Computed values

According to diffusion Monte Carlo on cohesion (with LDA's fixed nodes, against r²SCAN), ScAlCO in P6_3mc, No. 186 has a correction by diffusion Monte Carlo to the cohesive energy of -0.03 eV per atom.
At the r²SCAN+U level, CsTlMo2F6 in C2 shows a magnetic moment of 0.0 μB/atom.
According to PBE, Li2AgF6 in P4_2/mnm, No. 136 (compare: mixture) has a volume in PBE of 11.99 Å³ per atom, a formation energy in PBE of -1.807 eV per atom and a largest moment on an atom in PBE of 0.32 μB.
At the r²SCAN+U level, K2Fe(SO4)F2 in P-1, No. 2 shows a density of 2.76 g/cm³ and an energy above competing phases of 44 meV/atom.
At the r2SCAN level, LiCu5Si2 in R-3m, No. 166 shows a formation energy of -0.1 eV/atom.
At the r²SCAN+rVV10 level, LaTeBr in Pmmn, No. 59 shows a calculated least direct gap of 2.35 eV.
According to r2SCAN, ScPdSi in P-62m, No. 189 has a shear modulus of 72 GPa and a Young's modulus of 185 GPa.
According to r²SCAN+rVV10, NaAcSe2 in P63mc has a density of 5.54 g/cm³, an energy above competing phases of 42 meV/atom and a cohesive energy of 4.55 eV/atom.
According to r²SCAN+rVV10, Ag2PtBr6 in R-3, No. 148 has a magnetic moment of 0.0 μB/atom.
At the r²SCAN+rVV10 level, LiCu2TaTe4 in I-42m, No. 121 shows an exfoliation energy of 19.1 meV/Å².
At the r2SCAN level, Ca4Y8Co5Bi in Immm shows a formation energy of -0.1 eV/atom.
According to r2SCAN, BaZrSe3 in Pnma, No. 62 has a shear modulus of 30 GPa and a Young's modulus of 78 GPa.
At the r2SCAN level, Co2GaAl4 in C2/m, No. 12 shows a volume of 14 Å³/atom.
At the r²SCAN+rVV10 level, IrSi3As3 in Cm, No. 8 shows a shear modulus of 85 GPa and a Young's modulus of 207 GPa.
At the PBE level, HfNbSnB in P6_3mc, No. 186 shows a formation energy of -0.5 eV/atom.
At the r2SCAN level, U2Hf in P63/mmc (no spin) shows a volume of 21 Å³/atom.